Computed values

The reaction Sn(acac)* + Hacac(g) → Sn(acac)2* + H* (on O) at a top Sn atom (originally bonded to 5 O) on clean rutile SnO$_2$(110) surface (cell area 1.29 nm²) was studied in RPBE//r²SCAN+rVV10 (remark: not checked against measurements; a state may be metastable; sensitive to the slab's thickness), where its reaction energy of ligand uptake equals 1.07 eV.

Within ωB97M-V//r²SCAN+rVV10, the reaction Y* + H(Me2amd)(g) → Y(Me2amd)* + H* (on O) (Me2amd = N,N'-dimethylacetamidinate) at a top Y atom (originally bonded to 5 O) on clean Y$_2$O$_3$(111) surface of the bixbyite phase (cell area 1.94 nm²) (remark: not checked against measurements; a state may be metastable) is found to have a reaction energy of ligand uptake of -2.24 eV.

Within ωB97M-V//r²SCAN+rVV10, the reaction Zr* + F* + Sn(acac)2(g) → Zr(acac)* + SnF(acac)(g) at a top Zr atom (originally bonded to already come out onto the surface, 6.4 Å from its site, and has 6 F) on m-ZrO$_2$($\bar{1}$11) fluorinated to 18.0 F per nm² (surface: rebuilt, cell area: 1.33 nm²) (remark: not checked against measurements; includes a rearrangement of the surface; the surface has many rebuilt forms, and lower ones may exist; the surface is metastable, as it has a lower form) is found to have a reaction energy of ligand uptake of -1.18 eV.

Within RPBE//r²SCAN+rVV10, the reaction Al(CF3COO)2* + CF3COOH(g) → Al(CF3COO)3* + H* (on O) at a top Al atom (originally bonded to 3 O) on bare a-Al$_2$O$_3$ slab (cell area 1.11 nm²) (remark: not checked against measurements; crowded by its periodic images; one patch of a glass that a learned potential made) is found to have a reaction energy of ligand uptake of -0.38 eV.

Within rev-vdW-DF2//r²SCAN+rVV10, the reaction AlH2* + F* + H2(g) → AlH3* + HF(g) at a top Al atom (originally bonded to 5 F) on (11$\bar{2}$0) face of alpha-AlF$_3$ (cell area 1.39 nm²) (remark: not checked against measurements; a state may be metastable) is found to have a reaction energy of ligand uptake of 2.14 eV.

Within RPBE//r²SCAN+rVV10, the reaction Hf* + F* + C2H6(g) → Hf(C2H5)* + HF(g) at the added Hf atom (originally bonded to 6 F) on HfF$_4$(100) with one added HfF$_4$ unit (cell area 1.52 nm²) (remark: not checked against measurements) is found to have a reaction energy of ligand uptake of 2.46 eV.

Within rev-vdW-DF2//r²SCAN+rVV10, the reaction InCl3* + NMe3(g) → InCl3(NMe3)* at a top In atom (originally bonded to 5 O) on clean In$_2$O$_3$(111) surface of the bixbyite phase (cell area 1.78 nm²) (remark: not checked against measurements; a state may be metastable; the last uptake includes an O atom's return to its site) is found to have a reaction energy of ligand uptake of -1.05 eV.

Within rev-vdW-DF2//r²SCAN+rVV10, the reaction Zr(OCH3)* + F* + Si(CH3)3(OCH3)(g) → Zr(OCH3)2* + SiF(CH3)3(g) at a top Zr atom (originally bonded to 6 F) on ($\bar{1}$11) surface of β-ZrF$_4$ (cell area 1.80 nm²) (remark: not checked against measurements) is found to have a reaction energy of ligand uptake of -0.20 eV.

Within HSE06-D3(BJ)//r²SCAN+rVV10, the reaction Hf* + Cl* + Hdmae(g) → Hf(dmae)* + HCl(g) (dmae = 2-dimethylaminoethoxide) at a top Hf atom (originally bonded to 4 O and 3 Cl) on chlorinated m-HfO$_2$($\bar{1}$11) with 9.2 Cl/nm² (cell area 1.31 nm²) (remark: not checked against measurements; includes the strain of a crowded layer; may include a rearrangement of the surface) is found to have a reaction energy of ligand uptake of -0.88 eV.

The reaction Zr(acac)3* + Hacac(g) → Zr(acac)4* + H* (on O) at a top Zr atom (originally bonded to 6 O) on m-ZrO$_2$($\bar{1}$11), clean surface (cell area 1.33 nm²) was studied in HSE06-D3(BJ)//r²SCAN+rVV10 (remark: not checked against measurements; a state may be metastable; crowded by its periodic images), where its reaction energy of ligand uptake equals -0.98 eV.

The reaction La* + F* + H2O(g) → La(OH)* + HF(g) at a top La atom (originally bonded to 9 F) on LaF3(0001) (1.33 nm² cell) was studied in r²SCAN+rVV10 (remark: not checked against measurements), where its reaction energy of ligand uptake equals 0.63 eV.

Within r²SCAN+rVV10, the reaction Ga(Me2amd)* + F* + H(Me2amd)(g) → Ga(Me2amd)2* + HF(g) (Me2amd = N,N'-dimethylacetamidinate) at a top Ga atom (originally bonded to 3 F and 2 O) on fluorinated β-Ga2O3(010), with 11.6 F per nm² (1.37 nm² cell) (remark: not checked against measurements; a state may be metastable; the surface is metastable, as it has a lower form) is found to have a reaction energy of ligand uptake of 0.29 eV.

Within HSE06-D3(BJ)//r²SCAN+rVV10, the reaction Sn(hfac)* + F* + Hhfac(g) → Sn(hfac)2* + HF(g) at a top Sn atom (originally bonded to 6 F) on (001)-oriented SnF$_4$ surface (cell area 1.65 nm²) (remark: not checked against measurements) is found to have a reaction energy of ligand uptake of 0.55 eV.

The reaction Ca* + NH3(g) → Ca(NH3)* at a top Ca atom (originally bonded to 7 F) on (111)-oriented CaF$_2$ surface (cell area 1.52 nm²) was studied in ωB97M-V//r²SCAN+rVV10 (remark: not checked against measurements), where its reaction energy of ligand uptake equals -0.61 eV.

Within rev-vdW-DF2//r²SCAN+rVV10, the reaction Si* + F* + HCOOH(g) → Si(HCOO)* + HF(g) at a top Si atom (originally bonded to 3 N and 1 F) on β-Si$_3$N$_4$(0001) surface terminated with 6.0 F and 6.0 NH per nm² (cell area 1.50 nm²) (remark: not checked against measurements) is found to have a reaction energy of ligand uptake of 0.64 eV.

The reaction Cu* + CH3CN(g) → Cu(CH3CN)* at a top Cu atom (originally bonded to 4 Cl) on CuCl2(001) (1.67 nm² cell) was studied in r²SCAN+rVV10 (remark: not checked against measurements; a lower magnetic state may exist; a state may be metastable; another spin state is close in energy; includes a change of distant moments), where its reaction energy of ligand uptake equals 0.22 eV.

The reaction Al(C2H5)2* + F* + C2H6(g) → Al(C2H5)3* + HF(g) at a top Al atom (originally bonded to 4 F and 2 O) on amorphous AlOF model (surface: rebuilt, cell area: 1.39 nm²) was studied in HSE06-D3(BJ)//r²SCAN+rVV10 (remark: not checked against measurements; a state may be metastable; one site of one small amorphous model), where its reaction energy of ligand uptake equals 4.27 eV.

The reaction Mg(CF3COO)* + Cl* + CF3COOH(g) → Mg(CF3COO)2* + HCl(g) at a top Mg atom (originally bonded to 5 Cl) on MgCl2(10-14) (1.56 nm² cell) was studied in HSE06-D3(BJ)//r²SCAN+rVV10 (remark: not checked against measurements), where its reaction energy of ligand uptake equals -0.07 eV.

The reaction Ni(dmae)* + Cl* + Hdmae(g) → Ni(dmae)2* + HCl(g) (dmae = 2-dimethylaminoethoxide) at a top Ni atom (originally bonded to 5 Cl) on (10$\bar{1}$4)-oriented NiCl$_2$ surface (cell area 1.44 nm²) was studied in rev-vdW-DF2//r²SCAN+rVV10 (remark: not checked against measurements), where its reaction energy of ligand uptake equals -0.21 eV.

The reaction Y(NH3)* + NH3(g) → Y(NH3)2* at a top Y atom (originally bonded to 8 F) on (010)-oriented YF$_3$ surface (cell area 1.66 nm²) was studied in ωB97M-V//r²SCAN+rVV10 (remark: not checked against measurements; a state may be metastable), where its reaction energy of ligand uptake equals 0.67 eV.

Within HSE06-D3(BJ)//r²SCAN+rVV10, the reaction Ti(OCH3)3* + CH3OH(g) → Ti(OCH3)4* + H* (on O) at a top Ti atom (originally bonded to 5 O) on pristine anatase TiO$_2$(101) (cell area 1.55 nm²) (remark: not checked against measurements; a state may be metastable) is found to have a reaction energy of ligand uptake of -0.53 eV.

Within rev-vdW-DF2//r²SCAN+rVV10, the reaction ScI2* + F* + HI(g) → ScI3* + HF(g) at a top Sc atom (originally bonded to 5 F) on ScF3(100) at its fivefold site (1.62 nm² cell) (remark: not checked against measurements; a state may be metastable) is found to have a reaction energy of ligand uptake of 1.28 eV.

The reaction Hf(OCH3)3* + F* + Si(CH3)3(OCH3)(g) → Hf(OCH3)4* + SiF(CH3)3(g) at a top Hf atom (originally bonded to 6 F) on (100)-oriented HfF$_4$ surface (cell area 1.52 nm²) was studied in r²SCAN+rVV10 (remark: not checked against measurements; a state may be metastable), where its reaction energy of ligand uptake equals 0.05 eV.

The reaction In* + pyridine(g) → In(py)* (py = pyridine) at a top In atom (originally bonded to 6 F) on (01$\bar{1}$2)-oriented InF$_3$ surface (cell area 1.17 nm²) was studied in HSE06-D3(BJ)//r²SCAN+rVV10 (remark: not checked against measurements), where its reaction energy of ligand uptake equals -1.13 eV.

Within RPBE//r²SCAN+rVV10, the reaction Li* + F* + C2H6(g) → Li(C2H5)* + HF(g) at a top Li atom (originally bonded to 5 F) on LiF(100) (1.18 nm² cell) (remark: not checked against measurements) is found to have a reaction energy of ligand uptake of 3.96 eV.

Within ωB97M-V//r²SCAN+rVV10, the reaction Zn* + DME(g) → Zn(DME)* (DME = 1,2-dimethoxyethane) at a top Zn atom (originally bonded to 4 F and 1 O) on fluorinated (10$\bar{1}$0)-oriented wurtzite ZnO, fluorine areal density 11.9×10¹⁴ cm⁻² (cell area 1.34 nm²) (remark: not checked against measurements; the surface is metastable, as it has a lower form) is found to have a reaction energy of ligand uptake of -1.39 eV.

The reaction GaI* + F* + SiI4(g) → GaI2* + SiFI3(g) at a top Ga atom (originally bonded to 5 F) on GaF$_3$(01$\bar{1}$2) at its fivefold site (cell area 2.01 nm²) was studied in ωB97M-V//r²SCAN+rVV10 (remark: not checked against measurements; a state may be metastable), where its reaction energy of ligand uptake equals -0.45 eV.